Computed values

formula; symmetry; case; method; W_ad on Ag(111) (MLIP energies and geometry, not DFT-relaxed) [J/m2]; W_ad/W_coh with Ag(111) (MLIP energies and geometry, not DFT-relaxed); specific interfacial energy with the (111) face of silver from an ML force field (geometry optimised by the force field rather than DFT) [J/m2]
LiGeTe2; P-1; partner: Ag(111), face: (1 0 0); a learned potential, on a structure that it relaxed and DFT didn't; 0.76; 0.31; 0.72
double perovskite Ca3TeO6; -; partner: Ag(111), face: (0 0 1); a learned potential, on a structure that it relaxed and DFT didn't; 0.56; 0.23; 2.27